First-principles data

Calculations on trigonal Sn$_2$Sb$_2$Te$_4$S (P$\bar{3}$m1, #164) with r²SCAN+rVV10 (remark: has imaginary modes; may be too low, without LO-TO splitting) yield a phonon cutoff frequency of 201 cm^-1. With DFT (r2SCAN), we obtain for tetragonal Zn$_2$GeSiAs$_4$ (I$\bar{4}$2m, #121) (remark: may be too low, without LO-TO splitting) a phonon cutoff frequency of 406 cm^-1.